DFT results

According to DFT-r2SCAN, Ru5VTa4 (P4/mmm, no. 123) has a ⟨ε2^inter⟩ (800–2500 nm) of 33.
At the DFT-r2SCAN level, CaNiSn2 (Cmcm) shows a ⟨ε2^inter⟩ (800–2500 nm) of 22.
At the DFT-r2SCAN level, SnIn2PdSr (I4mm, no. 107) shows a ⟨ε2^inter⟩ (800–2500 nm) of 15.
At the DFT-r2SCAN level, Au6GaSn (R-3) shows a ⟨ε2^inter⟩ (800–2500 nm) of 52.
According to DFT-r2SCAN, Fe2YSi2 (I4/mmm, no. 139) has a ⟨ε2^inter⟩ (800–2500 nm) of 27.
According to DFT-r2SCAN, Al4Zn2Hf3 (C2/m, no. 12) has a ⟨ε2^inter⟩ (800–2500 nm) of 22.
According to DFT-r2SCAN, Ag4Pd4Mg (I4/mmm, no. 139) has a ⟨ε2^inter⟩ (800–2500 nm) of 17.
According to DFT-r2SCAN, Pt2LaSr (P4/mmm, no. 123) has a ⟨ε2^inter⟩ (800–2500 nm) of 12.
At the DFT-r2SCAN level, Sc3AsSe2 (C2/m, no. 12) shows a ⟨ε2^inter⟩ (800–2500 nm) of 9.8.
At the DFT-r2SCAN level, Zn5RuSc6 (Cmmm, no. 65) shows a ⟨ε2^inter⟩ (800–2500 nm) of 19.
According to DFT-r2SCAN, GaAuPt6 (P4/mmm, no. 123) has a ⟨ε2^inter⟩ (800–2500 nm) of 46.
According to DFT-r2SCAN, GaAuPd2 (Fmmm, no. 69) has a ⟨ε2^inter⟩ (800–2500 nm) of 52.
According to DFT-r2SCAN, SrMg2Ag2Sn2 (R-3m) has a ⟨ε2^inter⟩ (800–2500 nm) of 6.6.
At the DFT-r2SCAN level, NiLaGe2 (Cmcm, no. 63) shows a ⟨ε2^inter⟩ (800–2500 nm) of 23.
According to DFT-r2SCAN, Ti4GeAsN2 (P-6m2, no. 187) has a ⟨ε2^inter⟩ (800–2500 nm) of 39.
According to DFT-r2SCAN, Al7Au3Tb (R-3c, no. 167) has a ⟨ε2^inter⟩ (800–2500 nm) of 25.
At the DFT-r2SCAN level, Sn2AgCuCa (I-4m2, no. 119) shows a ⟨ε2^inter⟩ (800–2500 nm) of 14.
At the DFT-r2SCAN level, CrMn5Co2 (I4/mmm) shows a ⟨ε2^inter⟩ (800–2500 nm) of 29.
According to DFT-r2SCAN, Cu3Sc3GeSi2 (P-62m, no. 189) has a ⟨ε2^inter⟩ (800–2500 nm) of 24.
According to r2SCAN+rVV10, PtLa4AsTe2 (P2/m, no. 10) has a ⟨ε2^inter⟩ (800–2500 nm) of 11.
According to DFT-r2SCAN, Zn16Y2Si (R3m, no. 160) has a ⟨ε2^inter⟩ (800–2500 nm) of 46.
According to r2SCAN+rVV10, Bi2Mg2Y (P-3m1, no. 164) has a ⟨ε2^inter⟩ (800–2500 nm) of 7.3.
At the DFT-r2SCAN level, Ga3RuNi2Sc3 (P-62m, no. 189) shows a ⟨ε2^inter⟩ (800–2500 nm) of 34.
According to DFT-r2SCAN, ordered Ba0.5Sr0.5GaAl (P4mm, no. 99) has a ⟨ε2^inter⟩ (800–2500 nm) of 17.